Calculated properties

MoRh2 in Pnma, (100) surface, 9.4 Å film / r2SCAN / density of states N(E) averaged over approximately EF ± 0.2 eV: 0.969 states/eV per atom